Calculated properties

According to GGA-PBEsol, intermetallic NbIr<sub>2</sub> (No. 12) (keeping the CrIr<sub>2</sub> lattice) has a bulk elastic modulus of 552 GPa.
According to HISS, intermetallic Co<sub>2</sub>Ag<sub>2</sub>Ir<sub>3</sub> (No. 8) (-0.8% isotropic strain within the (001) plane) has a net magnetization of 0.86 μ_B/atom.
At the HSE level, magnesium vanadium oxide (MgVO<sub>3</sub>) (No. 148) (ISPIN = 1) shows a theoretical bandgap of 0.00 eV.
At the vdW-DF3-opt1 level, indium bismuth selenide (InBi<sub>2</sub>Se<sub>4</sub>) (No. 166) shows an atomic volume of 27.2 Å^3/atom.